Within GGA-PBEsol, Mn4AlZn3 [I4/mmm] is found to have an energy of mixing from MnAl and MnZn in the P4/mmm structure of -2.292 meV/atom, a Poisson's ratio (Hill average) of 0.271, a longitudinal speed of sound in a polycrystal of 5.599 km/s, a transverse speed of sound in a polycrystal of 3.138 km/s and an elastic Debye temperature of 445.6 K.

Within GGA-PBEsol, Mn4Al3Zn [I4/mmm] is found to have an energy of mixing from MnAl and MnZn in the P4/mmm structure of 1.522 meV/atom, a Poisson's ratio (Hill average) of 0.252, a longitudinal speed of sound in a polycrystal of 6.507 km/s, a transverse speed of sound in a polycrystal of 3.749 km/s and an elastic Debye temperature of 530.6 K.